Calculated properties

We ran r²SCAN+rVV10 on MnFeGa2F10 (space group C2/m) and found that its mean atomic volume is 12.7 Å^3/atom. We ran DFT (PBE) on a thin film exposing the (10-10) face of tantalum(III) nitride (ca. 8 Å thick) and found that its DOS within ~0.2 eV of EF is 0.381 states/eV per atom. When NbSi4C5 (space group Cm) is calculated with DFT (r2SCAN), the DOS within ~0.4 eV of EF is 0.205 states/eV per atom. We ran DFT (PBE) on a substitutional P impurity at the S site (P(S)) in Ta5AuS (space group F-43m) (1 of 4 replaced) and found that its length of lattice vector a is 12.62 Å, its mean dopant-site bond length (CN = 6) is 2.490 Å and its volume change per atom is 0.235 %. We ran HSE03 on a neutral vacancy on the As sublattice (V(As)) (site 2 of 5) in In2Al4NAs5 (space group P3m1) (36-atom simulation cell) (remark: doubtful) and found that its net spin magnetic moment per cell is 0.500 μB and its max. atomic spin moment ms is 0.039 μB. When a substitutional Sn impurity at the In site (Sn(In)) in ScInSi2O7 (space group C2) (1 of 4 replaced) is calculated with SevenNet-l3i5 (machine-learned potential), the substitution energy E_sub is 1.09 eV. We ran DFT (PBE) on Na4SiGeSO5 (space group Cm) and found that its density is 2.663 g cm⁻³, its mean nearest-neighbor separation is 1.930 Å, its length of lattice vector a is 6.419 Å, its b-axis lattice constant is 10.63 Å, its c is 5.582 Å and its β (conventional cell) is 94.11 degrees. When a substitutional Ca impurity at the Sr site (Ca(Sr)) in EuGe2-type strontium digermanide (1 of 9 replaced) is calculated with DFT (PBE), the substitution energy E_sub is 0.16 eV. When the (110) surface of rock-salt CdTe (space group Fm-3m) (12.9 Å film) is calculated with DFT (PBE), the mean nearest-neighbor separation is 2.918 Å, the separation of the film's two opposite outermost atomic planes is 11.20 Å and the shortest interatomic distance is 2.877 Å. When BeZnO2 (space group I-42d) is calculated with MS2, the theoretical max. energy gap near EF is 2.900 eV and the theoretical energy gap between occupied and unoccupied states is 2.900 eV. When ordered GaSe0.5S0.5 (space group P3m1) is calculated with PBE+D3(BJ), the mean atomic volume is 23.1 Å^3/atom. Measurements on bulk CdS (wurtzite, P63mc) find a band gap of 2.45 eV. We ran PBE0@PBE on hexagonal cadmium monosulfide (11-20) (t_film = 8.4 Å) and found that its theoretical VBM–CBM gap is 3.43 eV. We ran DFT (r2SCAN) on FeB-type titanium monosilicide (010) (space group Pnma) (t_film = 7.2 Å) and found that its surface energy γ is 2.01 J/m². When a neutral vacancy on the In sublattice (V(In)) in CsInO2 (space group P63/mmc) (32-site supercell, all Δμ = 0 relative to the elemental phases) is calculated with DFT (PBEsol), the defect formation enthalpy ΔHf is 8.19 eV. When neutral interstitial Cu (Cu(i)) in ScIn4AlN6 (space group Cm) (36-site supercell, all Δμ = 0 relative to the elemental phases) is calculated with DFT (PBE), the defect formation enthalpy ΔHf is 2.92 eV. When a substitutional In impurity at the Ti site (In(Ti)) in BaPbTi2O6 (space group I4mm) (1 of 6 replaced) is calculated with DFT (r2SCAN), the theoretical max. energy gap near EF is 2.196 eV and the theoretical energy gap between occupied and unoccupied states is 0.000 eV. As measured, CdO (rocksalt, Fm-3m) has a smallest direct gap of 2.3 eV (optical band gap). When wurtzite CdO (space group P63mc) is calculated with DFT (r2SCAN), the theoretical Eg^dir is 0.165 eV. We ran DFT (LDA) on In2Ga2Se3Te (space group P3m1) (remark: doubtful: it includes the strain energy of another functional's geometry) and found that its ΔHf is -0.40 eV per atom. We ran DFT (PBEsol) on a thin film exposing the (100) face of ordered NiGe0.5Si0.5 (ca. 9 Å thick) and found that its DOS within ~0.2 eV of EF is 0.354 states/eV per atom. We ran DFT (r2SCAN) on a substitutional In impurity at the Sn site (In(Sn)) in vacancy-ordered double perovskite rubidium hexabromostannate(IV) (1 of 4 replaced) and found that its length of lattice vector a is 10.73 Å, its mean dopant-site bond length (CN = 6) is 2.681 Å and its volume change per atom is -0.549 %. In the lab, CrSi (P213) shows a work function of 3.47 eV (298 K). When the (001) surface of CrSi (space group P213) (4.5 Å film) is calculated with DFT (PBE) (remark: doubtful), the work function φ is 4.58 eV. When InAl2Sb3 (11-20) (space group P3m1) (t_film = 6.7 Å) is calculated with PET-MAD-S 1.6+D3(BJ) (machine-learned potential), the surface energy γ is 0.70 J/m². We ran DFT (LDA) on Ca3SnTa4O14 (space group R-3m) (remark: doubtful: it includes the strain energy of another functional's geometry) and found that its ΔHf is -3.18 eV per atom. We ran DFT (PBE) on ZnCdIn4O8 (space group F-43m) and found that its mean atomic volume is 13.8 Å^3/atom.